First-principles data

formula, space group, functional, result
C6H18CoHgN4Sb2Se5, P-1, r²SCAN+rVV10, field gradient Vzz (Hg) 22.7 ×10²¹ V/m²; field gradient's asymmetry (Hg) 0.57; quadrupole coupling size (Hg) 212 MHz; highest NQR line (Hg) 112 MHz
Ca2MgZnN, P4/mmm, r²SCAN, field gradient Vzz (Zn) -0.55 ×10²¹ V/m²; field gradient's asymmetry (Zn) 0.89; quadrupole coupling size (Zn) 1.62 MHz; highest NQR line (Zn) 0.436 MHz